DFT results

Calculations on Zr<sub>Al</sub>–H<sub>i</sub> in α-Al<sub>2</sub>O<sub>3</sub> (charge +1, spin 1/2, about C1 symmetry, nucleus: O with 3 Al at 1.85 to 1.98 Å, 1 Zr at 2.01 Å and 1 H at 2.07 Å, 2.07 Å from the atom with the most spin, mean of 2 alike) with r2SCAN on HSE06 geometries (remark: this charge is never the stable one; in a test radical the isotropic part was over 25% off the all-electron value) yield an isotropic ¹⁷O hyperfine constant A<sub>iso</sub> of -9.66 MHz and an A<sub>dip</sub>(¹⁷O) (A∥ = A<sub>iso</sub> + 2A_dip) of -7.24 MHz. With hybrid DFT (HSE06), we obtain for P<sub>Si</sub>–Si<sub>Hf</sub> in hafnon (HfSiO<sub>4</sub>) (charge 0, spin 1/2, about C1 symmetry, nucleus: O with 2 Si at 1.66 to 1.78 Å and 1 Hf at 2.36 Å, 1.78 Å from the atom with the most spin) an isotropic ¹⁷O hyperfine constant A<sub>iso</sub> of -98.6 MHz, an A<sub>dip</sub>(¹⁷O) (A∥ = A<sub>iso</sub> + 2A_dip) of -7.94 MHz, an electric quadrupole interaction constant eQV_zz/h of O-17 of -4.95 MHz, a quadrupole asymmetry parameter of 0.86, a Voronoi spin population of the atom of 0.054 electrons and a site-projected net spin of s character (PAW sphere) of 0.011 electrons. With PBEsol on HSE06 geometries, we obtain for La<sub>Hf</sub>–Zr<sub>Hf</sub> in o-HfO<sub>2</sub> (space group Pca2<sub>1</sub>, No. 29) (charge 0, spin 1/2, about C1 symmetry, nucleus: O with 1 O at 2.08 Å and 4 Hf at 2.19 to 2.32 Å, 2.08 Å from the atom with the most spin) (remark: a lower, rearranged state exists; the electron may be partly the host's own) an isotropic ¹⁷O hyperfine constant A<sub>iso</sub> of -46.6 MHz, an A<sub>dip</sub>(¹⁷O) (A∥ = A<sub>iso</sub> + 2A_dip) of -55.0 MHz, an electric quadrupole interaction constant eQV_zz/h of O-17 of -5.07 MHz and a Voronoi spin population of the atom of 0.346 electrons. With r2SCAN on HSE06 geometries, we obtain for Hf on Zr's site next to La on Zr's site in monoclinic ZrO2 (space group P21/c) (charge 0, spin 1/2, about C1 symmetry, nucleus: O with 3 Zr at 2.06 to 2.16 Å, 4.96 Å from the atom with the most spin) (remark: a lower, rearranged state exists; in a test radical the isotropic part was over 25% off the all-electron value) an isotropic ¹⁷O hyperfine constant A<sub>iso</sub> of -3.04 MHz and an A<sub>dip</sub>(¹⁷O) (A∥ = A<sub>iso</sub> + 2A_dip) of -3.16 MHz.